Computed values

Formula	Space group	System	Theory	Remark	Result	measured
monoclinic CoGaK₂O₄	#6	-	DFT-HSE06	-	volumetric mass density 3.149 g cm⁻³; avg. NN distance r_NN 2.044 angstrom; lattice parameter along the a axis 5.500 angstrom; unit-cell edge length b 4.306 angstrom; unit-cell parameter c 12.06 angstrom; mean Ga-site bond distance (CN = 4) 1.879 angstrom	-
tetragonal AlCu₂GaS₄	#82	-	r2SCAN+D4	doubtful: it includes the strain energy of another functional's geometry	enthalpy of formation -0.90 eV/atom	-
rhombohedral BGaP₂	#160	+2% biaxial strain in the (0001) plane	DFT-HSE06	-	calculated minimum direct band gap 1.878 eV	-
tetragonal Cd₂Cu	#123	-	WC	-	DOS near E_F (about ±0.2 eV) 0.234 states/eV per atom	-
half-Heusler AsIrTi	-	+0.5% biaxial strain in the (001) plane	PBE0	-	calculated minimum direct band gap 2.176 eV	-
tialite (Al₂O₅Ti)	-	-0.75% biaxial strain in the (100) plane	DFT-r2SCAN	without LO-TO splitting	highest phonon wavenumber at q = 0 (without LO–TO splitting) 909 cm⁻¹	-
tetragonal Al₄GeSb₂Te	#121	-	DFT-PBEsol	doubtful	average ε_∞ 11.94; static refractive index n(0) averaged over directions 3.456	-
cubic AgCuScY	#216	-	DFT-r2SCAN	-	enthalpy of formation -0.25 eV/atom	-
ZrCl4	I-42m	at 4 GPa	rVV10	-	lowest ω_opt(Γ) (< 0 if imaginary) 84.99 cm⁻¹	-
monoclinic Pd₂SSeTe₂	#6	-	MS1	-	mean atomic volume 21.2 Å³ per atom	-
Cd3Pt4Al	I4/mmm	-	optB86b-vdW	doubtful: it includes the strain energy of another functional's geometry	enthalpy of formation -0.47 eV/atom	-
Sn2PtSe3S3	P1	-	DFT-HSE06	doubtful: it includes the strain energy of another functional's geometry	ΔH_mix relative to Sn₂PtSe₆ (P-31m) and Sn₂PtS₆ (P-31m) 3.723 meV per atom	-
tetragonal HfN₆Ti₄Zr	#123	-	DFT-HSE06	-	DOS near E_F (about ±0.4 eV) 0.298 states/eV per atom	-
orthorhombic Ta₂V₃	#69	-	HSE12s	-	DOS near E_F (about ±0.2 eV) 0.981 states/eV per atom	-
monoclinic Br₈MgPb₂Zn	#12	-3% uniaxial strain along [010]	HSE06+D3(BJ)	-	calculated band gap E_g 3.23 eV	-
monoclinic AgCdCsO₂	#12	-	rVV10	doubtful: it includes the strain energy of another functional's geometry	enthalpy of formation -0.94 eV/atom	-
tetragonal Cu₄LuO₈Sc	#82	-	MACE-MPA-0 (machine-learned potential)	-	transverse elastic wave velocity in the polycrystal 3.011 km s⁻¹; Debye temperature from elastic constants 460.5 K	-
trigonal Cd₂Pb₂STe₃	#156	on the lattice of Cd2Hg2STe3	DFT-r2SCAN	without LO-TO splitting	highest phonon wavenumber at q = 0 (without LO–TO splitting) 278 cm⁻¹	-
rhombohedral NOY₂	#166	on the lattice of Sc2NO	DFT-r2SCAN	-	avg. NN distance r_NN 2.231 angstrom; mean Y-site bond distance (CN = 6) 2.236 angstrom	-
Fe3Si	Fm-3m	-2.4% uniaxial strain along [001], other dimensions held	DFT-PBEsol	-	DOS near E_F (about ±0.2 eV) 0.973 states/eV per atom; ⟨v_F⟩ 1.821 10⁵ m/s; spin polarization near E_F 28.40 %; maximum local spin moment 2.435 μ_B; uniaxial normal stress (compression negative) -7.956 GPa	unstrained Fe3Si (D0_3 (AlFe3 type), Fm-3m): ordered moment 2.2 μB (for Fe, 0 K, C site)
trigonal CdS₄Se₂Zn₅	#156	-	DFT (LDA)	-	mean atomic volume 20.6 Å³ per atom	-
hexagonal CuNbPt	#187	-	DFT-HSE06	-	mean atomic volume 14.8 Å³ per atom	-
triclinic Ca₂CdSe₄Te₂Zn₃	#1	-	MS-B86bl	-	electron band mass 0.17 m_0	-
ScCu4In	F-43m	-	WC	-	mean atomic volume 14.2 Å³ per atom	-
rhombohedral B₆GaTi₂	#166	-	DFT (LDA)	doubtful: it includes the strain energy of another functional's geometry	enthalpy of formation -0.53 eV/atom	-
tetragonal AlGa₂InSb₄	#82	-	DFT-r2SCAN	-	mean atomic volume 30.5 Å³ per atom	-
hexagonal CuNaS	#194	-	DFT-PBEsol	-	m_h* (harmonic average over directions) 0.174 m_0; isotropic shear modulus μ (Hill approximation) 28.00 GPa; Young's modulus (Voigt–Reuss–Hill average) 71.31 GPa; C11 150.6 GPa; C12 69.75 GPa	-
tetragonal Ge₂LaMgRh	#119	-	LDA (VWN)	-	DOS near E_F (about ±0.2 eV) 0.458 states/eV per atom	-
rhombohedral GaNiSrZn	#160	-	DFT-r2SCAN	-	enthalpy of formation -0.33 eV/atom	-
tetragonal AgGaGe₅	#123	-	DFT-r2SCAN	-	DOS near E_F (about ±0.2 eV) 0.365 states/eV per atom	-
hexagonal LiRbTe	#187	-	DFT-PBEsol	-	static refractive index n(0) averaged over directions 2.084; birefringence (n_e − n_o) -0.045	-
rhombohedral C₃Ge₂	#160	-	HSEsol	-	calculated minimum direct band gap 0.722 eV	-